{"compound": "amorphous HfO2 with 6.7 OH/nm²", "system": "(cyclopentadienyl)tris(dimethylamido)hafnium adsorbed on a full inhibitor layer of CF3COOH (bound by CF3COOH + OH* → C2O2F3* + H2O; 4.2 per nm²), 1.19 nm² cell", "method": "r2SCAN+rVV10", "remark": "one patch of a glass that a learned potential made", "smallest adsorbate–substrate H–H separation [Å]": 1.90, "height of the precursor Hf atom above the topmost heavy atom of the undisturbed layer [Å]": 1.8, "net molecular charge in the adsorbed state (Bader partitioning) [e]": 0.07}
{"compound": "hydroxylated m-ZrO2(-111) with 4.5 bridging OH/nm²", "system": "H2 adsorbed on a full inhibitor layer of aniline (bound by aniline + OH* → C6H6N* + H2O; 2.3 per nm²), 1.33 nm² cell", "method": "r2SCAN+rVV10", "smallest adsorbate–substrate H–H separation [Å]": 2.31, "net molecular charge in the adsorbed state (Bader partitioning) [e]": 0.00}
{"compound": "methylated amorphous SiO2 (a model of SiOCH), with 2.8 Si-CH3 and 1.4 OH per nm², carrying the product of O-H* + Ru(PhEt)(Et-chd) → O-Ru(PhEt)(Et-chd·H)*", "system": "H2 adsorbed, 1.45 nm² cell", "method": "r2SCAN+rVV10", "remark": "one patch of a glass that a learned potential made; the slab may have a lower form", "smallest adsorbate–substrate H–H separation [Å]": 2.46, "net molecular charge in the adsorbed state (Bader partitioning) [e]": 0.00}
{"compound": "β-Si3N4(0001) with 6.0 OH and 6.0 NH per nm², carrying the product of O-H* + MoOF4 → O-MoOF3* + HF", "system": "H2 adsorbed, 1.50 nm² cell", "method": "r2SCAN+rVV10", "remark": "the precursor's own reaction is doubtful; the slab has a lower form", "smallest adsorbate–substrate H–H separation [Å]": 2.08, "net molecular charge in the adsorbed state (Bader partitioning) [e]": 0.01}
{"compound": "Si(100)-(2×1), with one H on each dimer atom, carrying the product of MoO2Br2 → MoOBr2(H)* + O* (with what it took from the surface in brackets)", "system": "H2 adsorbed, 1.18 nm² cell", "method": "r2SCAN+rVV10", "smallest adsorbate–substrate H–H separation [Å]": 2.45}
{"compound": "amorphous Al2O3 with 7.2 OH/nm²", "system": "bis(ethylcyclopentadienyl)ruthenium adsorbed on a full inhibitor layer of (dimethylamino)trimethylsilane (bound by SiMe3(NMe2) + H* → SiC3H9* + C2H7N; 2.7 per nm²), 1.11 nm² cell", "method": "r2SCAN+rVV10", "remark": "one patch of a glass that a learned potential made; the slab has a lower form", "smallest adsorbate–substrate H–H separation [Å]": 1.99, "height of the precursor Ru atom above the topmost heavy atom of the undisturbed layer [Å]": 2.8, "net molecular charge in the adsorbed state (Bader partitioning) [e]": 0.00}
{"compound": "Cu2O(100) with 5.6 bridging OH per nm² (a model of copper's native oxide), carrying the product of O-H* + RuO4 → O-RuO3(OH)*", "system": "H2 adsorbed, 1.43 nm² cell", "method": "r2SCAN+rVV10", "remark": "the precursor's own reaction is doubtful", "smallest adsorbate–substrate H–H separation [Å]": 2.28, "net molecular charge in the adsorbed state (Bader partitioning) [e]": 0.00}
{"compound": "AlN(0001) fully covered by NH2 and NH3 in a 3:1 ratio, one per top Al site", "system": "tetrakis(tert-butoxo)hafnium adsorbed, 1.00 nm² cell", "method": "r2SCAN+rVV10", "remark": "crowded by its periodic images; the polar slab has an unscreened field", "smallest adsorbate–substrate H–H separation [Å]": 2.16, "net molecular charge in the adsorbed state (Bader partitioning) [e]": -0.01}
{"compound": "hydrogen-terminated 4H-SiC(0001) surface with one H bonded to each topmost Si", "system": "bis(cyclopentadienyl)ruthenium adsorbed, 0.98 nm² cell", "method": "r2SCAN+rVV10", "remark": "on the hexagonally stacked one of this polytype's two terraces", "smallest adsorbate–substrate H–H separation [Å]": 2.42, "net molecular charge in the adsorbed state (Bader partitioning) [e]": -0.01}
{"compound": "clean TiN(100) surface", "system": "H2 adsorbed on a full inhibitor layer of hexamethyldisilazane (bound by SiMe3(NHSiMe3) → Si2C6H18N* + ½ H2; 1.7 per nm²), 1.78 nm² cell", "method": "r2SCAN+rVV10", "smallest adsorbate–substrate H–H separation [Å]": 2.62, "net molecular charge in the adsorbed state (Bader partitioning) [e]": 0.00}
{"compound": "Ge(100)-(2×1), with one H on each dimer atom", "system": "butanethiol adsorbed, 1.28 nm² cell", "method": "r2SCAN+rVV10", "smallest adsorbate–substrate H–H separation [Å]": 2.18}
{"compound": "bare Ru(0001)", "system": "H2 adsorbed on a full inhibitor layer of 3-hexyne (bound by hexyne → C6H9* + ½ H2; 3.2 per nm²), 1.57 nm² cell", "method": "r2SCAN+rVV10", "smallest adsorbate–substrate H–H separation [Å]": 2.63, "net molecular charge in the adsorbed state (Bader partitioning) [e]": 0.00}
{"compound": "bare Mo(110)", "system": "H2 adsorbed on a full inhibitor layer of ethanol (bound by EtOH → C2H5O* + ½ H2; 5.9 per nm²), 1.54 nm² cell", "method": "r2SCAN+rVV10", "remark": "the reference surface relaxed to a lower form", "smallest adsorbate–substrate H–H separation [Å]": 2.62, "net molecular charge in the adsorbed state (Bader partitioning) [e]": 0.00}